{"compound": "tetragonal GdYb4O5", "space_group": "I4/mmm, No. 139", "method": "r2SCAN meta-GGA", "volume [Å³/atom]": 13.8}
{"compound": "orthorhombic BaCdAu2(CN)6", "space_group": "Imm2, No. 44", "method": "r2SCAN meta-GGA", "net magnetization [Bohr magnetons per atom]": 0.00}